DFT results

Calculations on an In atom (bonded to 6 O; 2.71 Å from the defect) at interstitial H (charge +1; as a hydroxyl; nearest metals Zn at 2.4 Å, In at 2.6 Å, In at 2.7 Å, In at 3.0 Å and In at 3.1 Å) in amorphous In-Zn oxide (In:Zn = 5:1) with r2SCAN (remark: not checked against measurements; a learned potential made the glass; without the cell's charged background, about 0.2 eV higher per unit of positive charge; with the core hole its sign may differ) yield an initial-state indium 1s core-electron binding energy minus its mean value in the film without defects of 0.43 eV and an initial-state In 1s core-level shift (CLS) from the same atom's binding energy in the pristine structure of 0.10 eV.
With r2SCAN, we obtain for an In atom (bonded to 5 O and 1 H; to 5 O without the defect; 1.82 Å from the defect) at interstitial H (charge -1; as H on metal; nearest metals Zn at 1.6 Å, In at 1.8 Å, Zn at 2.4 Å, Zn at 2.9 Å and Zn at 3.1 Å) in In-Zn-O in the amorphous phase (In:Zn at. ratio 1:2) (remark: not checked against measurements; a learned potential made the glass; usually not the lowest form at this charge; without the cell's charged background, about 0.2 eV higher per unit of positive charge; with the core hole its sign may differ) an initial-state indium 1s core-electron binding energy minus its mean value in the film without defects of -0.28 eV and an initial-state In 1s core-level shift (CLS) from the same atom's binding energy in the pristine structure of -0.30 eV.
With r2SCAN, we obtain for an In atom (bonded to 6 O; 3.53 Å from the defect) at an O vacancy with one H 2.6 Å away (charge -1; as H on metal; the missing O was bonded to 2 In and 1 Ga; the metals nearest to the vacant site are In at 1.4 Å, In at 1.9 Å, Ga at 2.2 Å, In at 3.4 Å and In at 3.4 Å) in In-Ga-O in the amorphous phase (In:Ga at. ratio 2:1) (remark: not checked against measurements; a learned potential made the glass; metals trap two of the electrons, and in HSE06 such forms are almost never as stable as charge +1; without the cell's charged background, about 0.2 eV higher per unit of positive charge; with the core hole its sign may differ) an initial-state indium 1s core-electron binding energy minus its mean value in the film without defects of -0.28 eV and an initial-state In 1s core-level shift (CLS) from the same atom's binding energy in the pristine structure of 0.05 eV.
Calculations on an In atom (bonded to 5 O; 3.92 Å from the defect) at an O vacancy holding one H (charge +1; as H on metal; the missing O was bonded to 2 In and 1 Zn; nearest metals In at 2.1 Å, Zn at 2.5 Å, Zn at 2.6 Å, In at 2.7 Å and Zn at 3.2 Å) in a-InGaZnO (In:Ga:Zn = 2:1:2) with r2SCAN (remark: not checked against measurements; a learned potential made the glass; without the cell's charged background, about 0.2 eV higher per unit of positive charge; with the core hole its sign may differ) yield an initial-state indium 1s core-electron binding energy minus its mean value in the film without defects of 0.04 eV and an initial-state In 1s core-level shift (CLS) from the same atom's binding energy in the pristine structure of -0.12 eV.
Calculations on an In atom (bonded to 5 O; 2.62 Å from the defect) at an O vacancy (charge +2; the missing O was bonded to 1 In and 2 Ga; nearest metals Ga at 2.4 Å, Ga at 2.6 Å, In at 2.6 Å, In at 3.0 Å and Ga at 3.1 Å) in amorphous In-Ga oxide (In:Ga = 1:5) with r2SCAN (remark: not checked against measurements; a learned potential made the glass; includes a lasting rearrangement of the glass; without the cell's charged background, about 0.2 eV higher per unit of positive charge; with the core hole its sign may differ) yield an initial-state indium 1s core-electron binding energy minus its mean value in the film without defects of 0.14 eV and an initial-state In 1s core-level shift (CLS) from the same atom's binding energy in the pristine structure of -0.09 eV.
With r2SCAN, we obtain for an In atom (with a share of the trapped electrons; neighbours O at 2.07, 2.20, 2.23, 2.35 and 2.40 Å; nearest metal Zn at 3.02 Å; 1.93 Å from the defect) at an O vacancy (charge 0; the missing O was bonded to 2 In, 1 Ga and 1 Zn; nearest metals Ga at 1.6 Å, In at 1.9 Å, Zn at 2.3 Å, In at 2.7 Å and Ga at 3.0 Å) in a-InGaZnO (In:Ga:Zn = 1:1:2) (remark: not checked against measurements; a learned potential made the glass; includes a lasting rearrangement of the glass; with the core hole its sign may differ) an initial-state indium 1s core-electron binding energy minus its mean value in the film without defects of 0.26 eV and an initial-state In 1s core-level shift (CLS) from the same atom's binding energy in the pristine structure of 0.38 eV.
Calculations on an In atom (bonded to 5 O; 3.36 Å from the defect) at an O vacancy holding two H (charge 0; as two H on metals; the missing O was bonded to 1 In, 1 Ga and 1 Zn; nearest metals Ga at 1.8 Å, Zn at 1.9 Å, In at 2.2 Å, Ga at 3.2 Å and Ga at 3.5 Å) in amorphous In-Ga-Zn oxide (In:Ga:Zn = 3:2:1) with r2SCAN (remark: not checked against measurements; a learned potential made the glass; with the core hole its sign may differ) yield an initial-state indium 1s core-electron binding energy minus its mean value in the film without defects of 0.09 eV and an initial-state In 1s core-level shift (CLS) from the same atom's binding energy in the pristine structure of 0.01 eV.
Calculations on an In atom (bonded to 5 O; 3.14 Å from the defect) at interstitial H (charge -1; as H on metal; nearest metals Zn at 1.7 Å, Zn at 1.8 Å, Zn at 2.9 Å, Zn at 2.9 Å and In at 3.1 Å) in a-InGaZnO (In:Ga:Zn = 5:1:6) with r2SCAN (remark: not checked against measurements; a learned potential made the glass; usually not the lowest form at this charge; without the cell's charged background, about 0.2 eV higher per unit of positive charge; with the core hole its sign may differ) yield an initial-state indium 1s core-electron binding energy minus its mean value in the film without defects of -0.14 eV and an initial-state In 1s core-level shift (CLS) from the same atom's binding energy in the pristine structure of 0.00 eV.
With r2SCAN, we obtain for an In atom (bonded to 6 O; 3.10 Å from the defect) at interstitial H (charge -1; as H on metal; nearest metals In at 1.8 Å, Zn at 2.5 Å, Ga at 2.9 Å, In at 3.1 Å and Ga at 3.1 Å) in amorphous InGaZnO4 quenched at 3 K/ps (remark: not checked against measurements; a learned potential made the glass; usually not the lowest form at this charge; includes a lasting rearrangement of the glass; without the cell's charged background, about 0.2 eV higher per unit of positive charge; with the core hole its sign may differ) an initial-state indium 1s core-electron binding energy minus its mean value in the film without defects of -0.04 eV and an initial-state In 1s core-level shift (CLS) from the same atom's binding energy in the pristine structure of -0.16 eV.
Calculations on an In atom (bonded to 5 O and 1 H; to 6 O without the defect; 2.27 Å from the defect) at an O vacancy holding one H (charge -1; as H on metal; the missing O was bonded to 2 In and 2 Ga; nearest metals Ga at 1.8 Å, In at 2.4 Å, Ga at 2.5 Å, In at 3.1 Å and In at 3.3 Å) in amorphous In-Ga-Zn oxide (In:Ga:Zn = 2:3:1) with r2SCAN (remark: not checked against measurements; a learned potential made the glass; it may ionize in a larger cell; metals trap two of the electrons, and in HSE06 such forms are almost never as stable as charge +1; without the cell's charged background, about 0.2 eV higher per unit of positive charge; with the core hole its sign may differ) yield an initial-state indium 1s core-electron binding energy minus its mean value in the film without defects of 0.30 eV and an initial-state In 1s core-level shift (CLS) from the same atom's binding energy in the pristine structure of 0.54 eV.
With r2SCAN, we obtain for an In atom (bonded to 4 O; 3.26 Å from the defect) at an O vacancy with one H 2.6 Å away (charge -1; as H on metal; the missing O was bonded to 2 In and 1 Ga; the metals nearest to the vacant site are Ga at 1.6 Å, In at 1.9 Å, In at 2.0 Å, Ga at 3.6 Å and In at 3.7 Å) in In-Ga-O in the amorphous phase (In:Ga at. ratio 1:1) (remark: not checked against measurements; a learned potential made the glass; metals trap two of the electrons, and in HSE06 such forms are almost never as stable as charge +1; without the cell's charged background, about 0.2 eV higher per unit of positive charge; with the core hole its sign may differ) an initial-state indium 1s core-electron binding energy minus its mean value in the film without defects of -0.06 eV and an initial-state In 1s core-level shift (CLS) from the same atom's binding energy in the pristine structure of -0.04 eV.
Calculations on an In atom (bonded to 6 O; 2.64 Å from the defect) at interstitial H (charge +1; as a hydroxyl; nearest metals Zn at 2.3 Å, In at 2.4 Å, Ga at 2.6 Å, In at 2.6 Å and Ga at 2.8 Å) in a-InGaZnO (In:Ga:Zn = 1:2:1) with r2SCAN (remark: not checked against measurements; a learned potential made the glass; without the cell's charged background, about 0.2 eV higher per unit of positive charge; with the core hole its sign may differ) yield an initial-state indium 1s core-electron binding energy minus its mean value in the film without defects of 0.70 eV and an initial-state In 1s core-level shift (CLS) from the same atom's binding energy in the pristine structure of 0.01 eV.
Calculations on an In atom (bonded to 6 O; 4.00 Å from the defect) at interstitial H (charge +1; as a hydroxyl; nearest metals Zn at 2.4 Å, In at 2.5 Å, In at 2.6 Å, In at 2.7 Å and Zn at 2.8 Å) in In-Zn-O in the amorphous phase (In:Zn at. ratio 2:1) with r2SCAN (remark: not checked against measurements; a learned potential made the glass; without the cell's charged background, about 0.2 eV higher per unit of positive charge; with the core hole its sign may differ) yield an initial-state indium 1s core-electron binding energy minus its mean value in the film without defects of 0.05 eV and an initial-state In 1s core-level shift (CLS) from the same atom's binding energy in the pristine structure of 0.11 eV.
Calculations on an In atom (with a share of the trapped electrons; neighbours O at 2.04, 2.17, 2.27, 2.39 and 2.56 Å; nearest metal Ga at 2.90 Å; 1.94 Å from the defect) at an O vacancy (charge 0; the missing O was bonded to 3 In and 1 Ga; nearest metals Ga at 1.7 Å, In at 1.9 Å, In at 2.4 Å, In at 2.9 Å and In at 3.5 Å) in a-InGaZnO (In:Ga:Zn = 10:1:1) with r2SCAN (remark: not checked against measurements; a learned potential made the glass; with the core hole its sign may differ) yield an initial-state indium 1s core-electron binding energy minus its mean value in the film without defects of 0.29 eV and an initial-state In 1s core-level shift (CLS) from the same atom's binding energy in the pristine structure of 0.39 eV.
Calculations on an In atom (bonded to 6 O; 3.31 Å from the defect) at interstitial H (charge -1; as H on metal; nearest metals Zn at 1.6 Å, In at 1.9 Å, In at 3.1 Å, In at 3.3 Å and Zn at 3.5 Å) in a-InGaZnO (In:Ga:Zn = 2:1:3) with r2SCAN (remark: not checked against measurements; a learned potential made the glass; usually not the lowest form at this charge; without the cell's charged background, about 0.2 eV higher per unit of positive charge; with the core hole its sign may differ) yield an initial-state indium 1s core-electron binding energy minus its mean value in the film without defects of -0.17 eV and an initial-state In 1s core-level shift (CLS) from the same atom's binding energy in the pristine structure of -0.02 eV.
With r2SCAN, we obtain for an In atom (bonded to 4 O; to 5 O without the defect; 2.25 Å from the defect) at an O vacancy with one H 2.7 Å away (charge -1; as H on metal; the missing O was bonded to 4 In; the metals nearest to the vacant site are In at 1.9 Å, In at 2.3 Å, In at 2.6 Å, In at 2.7 Å and In at 2.8 Å) in a-InGaZnO (In:Ga:Zn = 3:1:1) (remark: not checked against measurements; a learned potential made the glass; it may ionize in a larger cell; metals trap two of the electrons, and in HSE06 such forms are almost never as stable as charge +1; without the cell's charged background, about 0.2 eV higher per unit of positive charge; with the core hole its sign may differ) an initial-state indium 1s core-electron binding energy minus its mean value in the film without defects of -0.04 eV and an initial-state In 1s core-level shift (CLS) from the same atom's binding energy in the pristine structure of 0.40 eV.
With r2SCAN, we obtain for an In atom (bonded to 5 O; to 6 O without the defect; 1.99 Å from the defect) at an O vacancy (charge 0; the missing O was bonded to 3 In and 1 Ga; nearest metals Ga at 1.8 Å, In at 2.0 Å, In at 2.0 Å, In at 2.8 Å and In at 3.6 Å) in In-Ga-O in the amorphous phase (In:Ga at. ratio 1:2) (remark: not checked against measurements; a learned potential made the glass; with the core hole its sign may differ) an initial-state indium 1s core-electron binding energy minus its mean value in the film without defects of 0.28 eV and an initial-state In 1s core-level shift (CLS) from the same atom's binding energy in the pristine structure of 0.28 eV.
With r2SCAN, we obtain for an In atom (bonded to 6 O; 3.61 Å from the defect) at an O vacancy holding one H (charge +1; as H on metal; the missing O was bonded to 2 In and 2 Zn; nearest metals Zn at 1.9 Å, In at 2.1 Å, Zn at 2.6 Å, In at 3.0 Å and In at 3.6 Å) in In-Zn-O in the amorphous phase (In:Zn at. ratio 1:1) (remark: not checked against measurements; a learned potential made the glass; without the cell's charged background, about 0.2 eV higher per unit of positive charge; with the core hole its sign may differ) an initial-state indium 1s core-electron binding energy minus its mean value in the film without defects of -0.14 eV and an initial-state In 1s core-level shift (CLS) from the same atom's binding energy in the pristine structure of -0.04 eV.
Calculations on an In atom (bonded to 6 O; 2.53 Å from the defect) at an O vacancy (charge +2; the missing O was bonded to 2 In and 1 Ga; nearest metals Ga at 2.3 Å, In at 2.5 Å, In at 2.5 Å, Ga at 2.6 Å and In at 2.9 Å) in amorphous In-Ga oxide (In:Ga = 3:1) with r2SCAN (remark: not checked against measurements; a learned potential made the glass; without the cell's charged background, about 0.2 eV higher per unit of positive charge; with the core hole its sign may differ) yield an initial-state indium 1s core-electron binding energy minus its mean value in the film without defects of 0.18 eV and an initial-state In 1s core-level shift (CLS) from the same atom's binding energy in the pristine structure of 0.08 eV.
Calculations on an In atom (bonded to 5 O; to 6 O without the defect; 2.13 Å from the defect) at an O vacancy (charge +2; the missing O was bonded to 3 In; nearest metals In at 2.1 Å, In at 2.2 Å, In at 2.5 Å, In at 3.4 Å and In at 3.8 Å) in amorphous In2O3 with r2SCAN (remark: not checked against measurements; a learned potential made the glass; without the cell's charged background, about 0.2 eV higher per unit of positive charge; with the core hole its sign may differ) yield an initial-state indium 1s core-electron binding energy minus its mean value in the film without defects of -0.04 eV and an initial-state In 1s core-level shift (CLS) from the same atom's binding energy in the pristine structure of 0.21 eV.
With r2SCAN, we obtain for an In atom (bonded to 5 O; 3.53 Å from the defect) at an O vacancy holding one H (charge +1; as H on metal; the missing O was bonded to 1 Ga and 3 Zn; nearest metals Ga at 1.7 Å, Zn at 2.0 Å, Zn at 2.1 Å, Zn at 2.6 Å and Zn at 3.4 Å) in a-InGaZnO (In:Ga:Zn = 1:3:6) (remark: not checked against measurements; a learned potential made the glass; without the cell's charged background, about 0.2 eV higher per unit of positive charge; with the core hole its sign may differ) an initial-state indium 1s core-electron binding energy minus its mean value in the film without defects of -0.02 eV and an initial-state In 1s core-level shift (CLS) from the same atom's binding energy in the pristine structure of 0.03 eV.
Calculations on an In atom (bonded to 5 O; 3.83 Å from the defect) at interstitial H (charge +1; as a hydroxyl; nearest metals Zn at 2.4 Å, Zn at 2.5 Å, Zn at 2.5 Å, In at 2.6 Å and In at 2.7 Å) in a-InGaZnO (In:Ga:Zn = 5:1:3) with r2SCAN (remark: not checked against measurements; a learned potential made the glass; the structure isn't a minimum in HSE06; includes a lasting rearrangement of the glass; without the cell's charged background, about 0.2 eV higher per unit of positive charge; with the core hole its sign may differ) yield an initial-state indium 1s core-electron binding energy minus its mean value in the film without defects of 0.17 eV and an initial-state In 1s core-level shift (CLS) from the same atom's binding energy in the pristine structure of 0.00 eV.
Calculations on an In atom (bonded to 6 O; 3.85 Å from the defect) at interstitial H (charge -1; as a hydroxyl; nearest metals Zn at 2.4 Å, Zn at 2.4 Å, Zn at 2.6 Å, Zn at 2.8 Å and In at 2.9 Å) in amorphous In-Zn oxide (In:Zn = 1:5) with r2SCAN (remark: not checked against measurements; a learned potential made the glass; it may ionize in a larger cell; metals trap two of the electrons, and in HSE06 such forms are almost never as stable as charge +1; without the cell's charged background, about 0.2 eV higher per unit of positive charge; with the core hole its sign may differ) yield an initial-state indium 1s core-electron binding energy minus its mean value in the film without defects of -0.39 eV and an initial-state In 1s core-level shift (CLS) from the same atom's binding energy in the pristine structure of 0.03 eV.
With r2SCAN, we obtain for an In atom (bonded to 5 O; 3.61 Å from the defect) at an O vacancy (charge +2; the missing O was bonded to 4 In; nearest metals In at 2.0 Å, In at 2.6 Å, In at 2.6 Å, In at 2.7 Å and In at 3.6 Å) in amorphous In-Ga-Zn oxide (In:Ga:Zn = 4:1:1) (remark: not checked against measurements; a learned potential made the glass; includes a lasting rearrangement of the glass; without the cell's charged background, about 0.2 eV higher per unit of positive charge; with the core hole its sign may differ) an initial-state indium 1s core-electron binding energy minus its mean value in the film without defects of 0.18 eV and an initial-state In 1s core-level shift (CLS) from the same atom's binding energy in the pristine structure of -0.05 eV.